Computed values

Tl3BO3 (P63/m) / r2SCAN / r2SCAN-calculated ε_inf 5.45
Er6InGa2 (Immm, orthorhombic) / r2SCAN / mean atomic volume 26.3 Å3/atom
Ca2Sb2O5 (P21/m), (100) surface / r2SCAN / specific surface energy 0.14 J m-2
K2Cu2HfSe4 (C2/m, monoclinic) / r2SCAN / enthalpy of formation -1.15 eV per atom
LiIr3 (Imm2, orthorhombic), (010) slab / RPA, on RPBE's structures / RPA adsorption energy of CO -2.24 eV
Mg3Rh3Ga (Cmmm, orthorhombic) / LDA / magnetization M 0.00 Bohr magnetons per atom
kesterite Cu2MgSnSe4 / HSE06 / mean atomic volume 24.3 Å3/atom
Ni5O4(AsO4)2 (C2/m) / r2SCAN / mean atomic volume 10.5 Å3/atom
Pb15BiSe16 (Im-3m, cubic) / r2SCAN+rVV10 / bulk modulus B_0 55 GPa
LaTa2N4 (Pnma, orthorhombic) / r2SCAN / enthalpy of formation -1.42 eV per atom
CdInSbTe (R3m, rhombohedral) / DD-r2SCANH with spin-orbit coupling / theoretical electronic band gap 0.67 eV
Mn6Fe7 (P-1, triclinic), (21-2) slab, slab: large / RPBE / adsorption energy of atomic oxygen at the GGA-RPBE level -1.075 eV
Sc4PS2 (Cmcm) / r2SCAN / bulk modulus B_0 101 GPa
double perovskite La2MgGeO6 / r2SCAN / crystal density 6.66 g/cm3 / E_hull (compound itself excluded from the hull) -26 meV/atom / E_coh per atom 6.15 eV per atom
Li2GeTeO6 (R3, rhombohedral) / r2SCAN / elastic shear modulus 39 GPa / Young's modulus E 103 GPa
Mn2Ti3O8 (P4_332, cubic), neutral O vacancy, O-rich / r2SCAN / energy of formation 5.71 eV
HfSe2Br2 (C2/m, monoclinic) / r2SCAN+rVV10 / mean atomic volume 27.1 Å3/atom
B3 AlP, Cr-for-Al substitution / the study of a defect (r2SCAN, against HSE06's band edges) / defect formation energy at mid-gap under the most favorable growth conditions 1.63 eV
antiperovskite La3InN (Pm-3m, cubic), (110) slab / r2SCAN+rVV10 / work function 2.35 eV
Heusler Ni2ZrGa / LDA / enthalpy of formation -0.58 eV per atom
rocksalt CaTe (Fm-3m, cubic) / derived from a search for surface states (r2SCAN+rVV10) / bulk bandgap retention at the surface with a semilocal functional 100 %
Na2NiF4 (Pbam, orthorhombic) / HSE06 / theoretical minimum direct band gap 6.26 eV / crystal density 3.56 g/cm3 / E_hull (compound itself excluded from the hull) 1 meV/atom
calcite-type InBO3 (R-3c) / G₀W₀@r2SCAN / theoretical difference between the direct and fundamental G0W0 band gaps without excitonic effects 0.49 eV
Zn2Mo3O8 (P6_3mc, hexagonal), vanadium-for-Mo substitution / the study of a defect (r2SCAN, along one configuration coordinate) / defect emission linewidth (FWHM) at room temperature 0.48 eV / HR factor of the defect 9.0
K2SiAs2 (Ibam, orthorhombic), (130) slab / r2SCAN+rVV10 / specific surface energy 0.34 J m-2
HfTiCu (P4/nmm), (001) surface / r2SCAN / r2SCAN-calculated energy of nondissociative adsorption of H2O -0.78 eV
InSiSe3 (R-3, rhombohedral) / HSE06 / theoretical electronic band gap 1.74 eV
SnS2 (Fd-3m, cubic), Al-for-Sn substitution / the study of a defect (r2SCAN, along one configuration coordinate) / defect emission linewidth (FWHM) at room temperature 0.47 eV / HR factor of the defect 23.1
YIn3S6 (R3) / HSE06 / theoretical minimum direct band gap 2.20 eV / theoretical E_g (with SOC) 2.06 eV
Sc4SbTe4 (I4/m, tetragonal) / r2SCAN+rVV10 / enthalpy of formation -1.30 eV per atom
RhIr5 (Cmmm) / r2SCAN / enthalpy of formation -0.01 eV per atom
MnGaGe (P4/nmm) / r2SCAN / enthalpy of formation -0.12 eV per atom